With r2SCAN molecular dynamics, we obtain for one impact of a neutral 25 eV He atom on structurally rearranged amorphous Si₃N₄ surface bearing NH₂ and NH groups (incident along the normal, aimed at a point 0.1 Å from the highest Si atom, on a line that passes 0.60 Å from H 0.7 Å above the top and 0.66 Å from N at the top, slab at 0 K) (remark: one trajectory, not a mean; a learned potential made the glass) a max. He depth relative to the highest host atom (positive below, negative above) of 0.16 Å, a distance of closest approach between the projectile and any H atom of 0.83 Å, a distance of closest approach between the projectile and any N atom of 1.13 Å, a distance of closest approach between the projectile and any Si atom of 1.91 Å, a max. recoil KE of any Si slab atom of 0.67 eV and a max. recoil KE of any N slab atom of 4.78 eV.